1. low-cristobalite SiO2(101) (single-silanol coverage: 4.9 nm⁻²), band of the Si-O stretch of OH bonded to Si (mixed with the bend of OH bonded to Si; motion of the slab's own bonds; the lower in wavenumber of 2 such; 3 modes per cell) at the reacting site before the step O-SiMe3* + [AlMe2(OiPr)]2 → O-Al2Me3(OiPr)2* + SiMe4 (earlier: SiMe3(NMe2) binds at O-H and loses NMe2 as HNMe2), 1.6 nm² supercell: GGA-PBEsol (remark: such values missed their lab check in r2SCAN+rVV10) harmonic freq. (intensity-weighted avg.) 897 1/cm